Q: What does TASK give for ordered W0.5Mo0.5AsBr [P3m1, no. 156] (+2% isotropic strain within the (0001) plane)?
A: The hole effective mass m$_h$* harmonically averaged over directions is 4.133 m_e.

Q: What does DFT-r2SCAN give for Al$_5$GaP$_5$As [Pmm2] (shear strain of +6.75% between the [001] and [010] directions)?
A: The hole effective mass m$_h$* harmonically averaged over directions is 0.339 m_e, the strain energy per atom is 19.52 meV/atom and the shear component of the stress tensor is 4.438 GPa.

Task: estimate the DFT-HSE06 result for Pb$_2$Hg$_4$SSe$_5$ [P3m1] (remark: doubtful).
Answer: hole effective mass m$_h$* harmonically averaged over directions 1.056 m_e

Q: What does LAK give for NaMgSb (sodium magnesium antimonide) [P4/nmm] (uniaxial [110] strain of -1%)?
A: The hole effective mass m$_h$* harmonically averaged over directions is 0.330 m_e and the uniaxial normal stress (compression negative) is -0.315 GPa.